Calculated properties

compound, system, theory, remark, result
pair of neutral Be and Fe atoms in vacuum, "lowest electronic state found, spin-unrestricted", scalar-relativistic MP2, "less sure, as one determinant describes the pair poorly; unlike r2SCAN's", net number of unpaired electrons at 1.4 Å 0.00; net number of unpaired electrons at 1.5 Å 0.00
pair of neutral Mn and W atoms in vacuum, "lowest electronic state found, spin-unrestricted", scalar-relativistic r2SCAN, -, net number of unpaired electrons at 0.3 Å 5; net number of unpaired electrons at 0.35 Å 5; net number of unpaired electrons at 0.4 Å 3; net number of unpaired electrons at 0.45 Å 3; net number of unpaired electrons at 0.5 Å 3; net number of unpaired electrons at 0.6 Å 3
pair of neutral Zn and Nb atoms in vacuum, "lowest electronic state found, spin-unrestricted", scalar-relativistic Hartree-Fock, unlike r2SCAN's, net number of unpaired electrons at 0.45 Å 3; net number of unpaired electrons at 0.7 Å 5; net number of unpaired electrons at 0.8 Å 5; net number of unpaired electrons at 0.9 Å 5; net number of unpaired electrons at 1 Å 5; net number of unpaired electrons at 1.1 Å 5
an isolated pair of neutral Ir atoms, "lowest electronic state found, spin-unrestricted", scalar-relativistic r2SCAN, -, net number of unpaired electrons at 1.8 Å 2; net number of unpaired electrons at 2 Å 4; net number of unpaired electrons at 2.2 Å 4
pair of neutral Sr and Xe atoms in vacuum, "lowest electronic state found, spin-unrestricted", scalar-relativistic r2SCAN, "spin-contaminated, so the true ground state's may differ", net number of unpaired electrons at 1.3 Å 0.00; net number of unpaired electrons at 1.4 Å 2
pair of neutral Cl and Cr atoms in vacuum, "lowest electronic state found, spin-unrestricted", scalar-relativistic ωB97M-V, unlike r2SCAN's, net number of unpaired electrons at 1.2 Å 3; net number of unpaired electrons at 1.3 Å 3; net number of unpaired electrons at 1.4 Å 3
pair of neutral Tc and Tl atoms in vacuum, "lowest electronic state found, spin-unrestricted", scalar-relativistic LDA, unlike r2SCAN's, net number of unpaired electrons at 0.5 Å 0.00; net number of unpaired electrons at 1.1 Å 0.00; net number of unpaired electrons at 1.5 Å 0.00
an isolated pair of neutral Ne and Tl atoms, "lowest electronic state found, spin-unrestricted", scalar-relativistic MP2, unlike r2SCAN's, net number of unpaired electrons at 1.1 Å 1
system of two uncharged Cs atoms in free space, "lowest electronic state found, spin-unrestricted", scalar-relativistic r2SCAN, -, net number of unpaired electrons at 3.75 Å 0.00; net number of unpaired electrons at 4 Å 0.00
pair of neutral Pd and Os atoms in vacuum, "lowest electronic state found, spin-unrestricted", scalar-relativistic r2SCAN, -, net number of unpaired electrons at 1.1 Å 2; net number of unpaired electrons at 1.2 Å 2; net number of unpaired electrons at 1.3 Å 0.00; net number of unpaired electrons at 1.4 Å 2; net number of unpaired electrons at 1.5 Å 2; net number of unpaired electrons at 1.6 Å 4
pair of neutral B and V atoms in vacuum, "lowest electronic state found, spin-unrestricted", scalar-relativistic r2SCAN, -, net number of unpaired electrons at 1.4 Å 2; net number of unpaired electrons at 1.5 Å 2; net number of unpaired electrons at 1.6 Å 2
an isolated pair of neutral Zn and Hg atoms, "lowest electronic state found, spin-unrestricted", scalar-relativistic MP2, unlike r2SCAN's, net number of unpaired electrons at 1.3 Å 0.00
pair of neutral Ni and W atoms in vacuum, "lowest electronic state found, spin-unrestricted", scalar-relativistic r2SCAN, -, net number of unpaired electrons at 1.4 Å 4; net number of unpaired electrons at 1.5 Å 4; net number of unpaired electrons at 1.6 Å 4; net number of unpaired electrons at 1.8 Å 4; net number of unpaired electrons at 2 Å 4
pair of neutral B and Kr atoms in vacuum, "lowest electronic state found, spin-unrestricted", scalar-relativistic r2SCAN, -, net number of unpaired electrons at 2.6 Å 1; net number of unpaired electrons at 2.8 Å 1; net number of unpaired electrons at 3 Å 1
pair of neutral Rb and Rh atoms in vacuum, "lowest electronic state found, spin-unrestricted", scalar-relativistic r2SCAN, -, net number of unpaired electrons at 0.9 Å 0.00; net number of unpaired electrons at 1 Å 0.00; net number of unpaired electrons at 1.1 Å 0.00; net number of unpaired electrons at 1.2 Å 0.00; net number of unpaired electrons at 1.3 Å 0.00; net number of unpaired electrons at 1.4 Å 0.00
pair of neutral Na and Fe atoms in vacuum, "lowest electronic state found, spin-unrestricted", scalar-relativistic Hartree-Fock, unlike r2SCAN's, net number of unpaired electrons at 2.2 Å 5; net number of unpaired electrons at 2.4 Å 5
pair of neutral Cu and Ga atoms in vacuum, "lowest electronic state found, spin-unrestricted", scalar-relativistic r2SCAN, -, net number of unpaired electrons at 0.25 Å 2; net number of unpaired electrons at 0.3 Å 2; net number of unpaired electrons at 0.35 Å 2; net number of unpaired electrons at 0.4 Å 2; net number of unpaired electrons at 0.45 Å 2; net number of unpaired electrons at 0.5 Å 2
pair of neutral Rb and Sb atoms in vacuum, "lowest electronic state found, spin-unrestricted", scalar-relativistic r2SCAN, -, net number of unpaired electrons at 2.2 Å 0.00; net number of unpaired electrons at 2.4 Å 2; net number of unpaired electrons at 2.6 Å 2; net number of unpaired electrons at 2.8 Å 2; net number of unpaired electrons at 3 Å 2
pair of neutral He and Mg atoms in vacuum, "lowest electronic state found, spin-unrestricted", scalar-relativistic LDA, unlike r2SCAN's, net number of unpaired electrons at 0.1 Å 0.00; net number of unpaired electrons at 0.125 Å 0.00; net number of unpaired electrons at 0.15 Å 0.00; net number of unpaired electrons at 0.45 Å 0.00
pair of neutral O and Sb atoms in vacuum, "lowest electronic state found, spin-unrestricted", scalar-relativistic LDA, unlike r2SCAN's, net number of unpaired electrons at 0.4 Å 1; net number of unpaired electrons at 0.6 Å 1; net number of unpaired electrons at 1 Å 1
pair of neutral Co and Os atoms in vacuum, "lowest electronic state found, spin-unrestricted", scalar-relativistic r2SCAN, -, net number of unpaired electrons at 0.8 Å 3; net number of unpaired electrons at 0.9 Å 3; net number of unpaired electrons at 1 Å 3; net number of unpaired electrons at 1.1 Å 1; net number of unpaired electrons at 1.2 Å 1; net number of unpaired electrons at 1.3 Å 1
pair of neutral V and W atoms in vacuum, "lowest electronic state found, spin-unrestricted", scalar-relativistic r2SCAN, -, net number of unpaired electrons at 0.3 Å 3; net number of unpaired electrons at 0.35 Å 3; net number of unpaired electrons at 0.4 Å 1; net number of unpaired electrons at 0.45 Å 1; net number of unpaired electrons at 0.5 Å 1; net number of unpaired electrons at 0.6 Å 1
pair of neutral Se and Lu atoms in vacuum, "lowest electronic state found, spin-unrestricted", scalar-relativistic r2SCAN, "spin-contaminated, so the true ground state's may differ", net number of unpaired electrons at 1.3 Å 1
an isolated pair of neutral Ir and Pt atoms, "lowest electronic state found, spin-unrestricted", scalar-relativistic r2SCAN, -, net number of unpaired electrons at 1.8 Å 3; net number of unpaired electrons at 2 Å 3; net number of unpaired electrons at 2.2 Å 3
pair of neutral Sc and Y atoms in vacuum, "lowest electronic state found, spin-unrestricted", scalar-relativistic PBE0, unlike r2SCAN's, net number of unpaired electrons at 0.8 Å 0.00; net number of unpaired electrons at 2.2 Å 0.00
an isolated pair of neutral Kr and Ta atoms, "lowest electronic state found, spin-unrestricted", scalar-relativistic Hartree-Fock, unlike r2SCAN's, net number of unpaired electrons at 0.4 Å 3; net number of unpaired electrons at 0.5 Å 3; net number of unpaired electrons at 0.6 Å 3; net number of unpaired electrons at 0.7 Å 3; net number of unpaired electrons at 0.8 Å 3; net number of unpaired electrons at 0.9 Å 3
pair of neutral Rh and Ta atoms in vacuum, "lowest electronic state found, spin-unrestricted", scalar-relativistic r2SCAN, -, net number of unpaired electrons at 1.8 Å 2; net number of unpaired electrons at 2 Å 2
pair of neutral Mo and Au atoms in vacuum, "lowest electronic state found, spin-unrestricted", scalar-relativistic r2SCAN, -, net number of unpaired electrons at 2.4 Å 5
pair of neutral S and Ru atoms in vacuum, "lowest electronic state found, spin-unrestricted", scalar-relativistic r2SCAN, -, net number of unpaired electrons at 1.3 Å 0.00; net number of unpaired electrons at 1.4 Å 0.00; net number of unpaired electrons at 1.5 Å 0.00; net number of unpaired electrons at 1.6 Å 4; net number of unpaired electrons at 1.8 Å 4; net number of unpaired electrons at 2 Å 4
pair of neutral He and Zr atoms in vacuum, "lowest electronic state found, spin-unrestricted", scalar-relativistic ωB97M-V, unlike r2SCAN's, net number of unpaired electrons at 1.2 Å 2; net number of unpaired electrons at 1.3 Å 2; net number of unpaired electrons at 1.4 Å 2; net number of unpaired electrons at 1.5 Å 2; net number of unpaired electrons at 1.6 Å 2; net number of unpaired electrons at 1.8 Å 2
pair of neutral Li and Ti atoms in vacuum, "lowest electronic state found, spin-unrestricted", scalar-relativistic r2SCAN, -, net number of unpaired electrons at 0.07 Å 5; net number of unpaired electrons at 0.1 Å 5; net number of unpaired electrons at 0.125 Å 5; net number of unpaired electrons at 0.15 Å 1; net number of unpaired electrons at 0.2 Å 1; net number of unpaired electrons at 0.25 Å 1
pair of neutral Ti and Pb atoms in vacuum, "lowest electronic state found, spin-unrestricted", scalar-relativistic Hartree-Fock, unlike r2SCAN's, net number of unpaired electrons at 1.2 Å 4; net number of unpaired electrons at 1.3 Å 4; net number of unpaired electrons at 1.4 Å 4